β-ZrF4(100) with one added ZrF4 unit, reaction Zr(N2H4)* + N2H4(g) → Zr(N2H4)2* at the added Zr atom (originally bonded to 6 F), surface unit cell of 1.54 nm² by HSE06-D3(BJ)//r2SCAN+rVV10 (remark: not checked against measurements; a state may be metastable) -> reaction energy ΔE for taking up the ligand -1.30 eV
orthorhombic PbZrO3, point defect N_i by r2SCAN with HSE06 band edges (remark: a lower state may be missing; a further charge may be stable) -> highest stable charge state 5 e